First-principles data

Si-O bond breaking by H2O in the water-solvated Si(OH)F₂-OSiH₃ cluster model of SiO₂, 4 further explicit waters, in pure water, associative path
functional: ωB97M-V/SMD//B3LYP-D4
remark: this method missed its lab check; the change with temperature is unreliable
maximum Gibbs energy rise from the reactants or any minimum to a later transition state at 80 °C: 55.2 kJ/mol
base-10 logarithm of the per-bond Eyring rate (s⁻¹) in neat water at 80 °C: 4.7
maximum Gibbs energy rise from the reactants or any minimum to a later transition state at 160 °C: 71.8 kJ/mol
base-10 logarithm of the per-bond Eyring rate (s⁻¹) in neat water at 160 °C: 4.3

SiO₂(101) (α-cristobalite, 4.9 single silanols/nm²), band of the O-H stretch of weakly hydrogen-bonded OH bonded to Si (the higher in wavenumber of 2 such; 2 modes per cell) at the reacting site before the step O-SiMe3* + Al2Me6 → O-Al2Me5* + SiMe4 (earlier: SiMe3(NMe2) binds at O-H and loses NMe2 as HNMe2), 1.6 nm² cell
functional: PBEsol
remark: not checked against measurements
infrared intensity per cell for polarization perpendicular to the surface: 0.4 km/mol

monoclinic hafnia, Mg_Hf-Sc_Hf, charge 0, spin 1/2, about C1 symmetry, nucleus: O with 2 Hf at 2.01 to 2.09 Å and 1 Sc at 2.10 Å, 2.56 Å from the atom with the most spin
functional: r²SCAN on HSE06 geometries
remark: in a test radical the isotropic part was over 25% off the all-electron value
isotropic ¹⁷O hyperfine constant A_iso: -15.7 MHz
anisotropic ¹⁷O hyperfine coupling constant b (A∥ = a + 2b): -12.4 MHz

a-In–Ga–Zn–O with cation ratio In:Ga:Zn = 3:2:1, O atom (bonded to 2 In and 1 Ga at 1.83 to 2.20 Å), defect-free, quenched sample 3
functional: HSE06 on r²SCAN geometries
remark: such values missed their lab check; a learned potential made the glass
electric quadrupole coupling constant C_Q of the O-17 nucleus: 4.08 MHz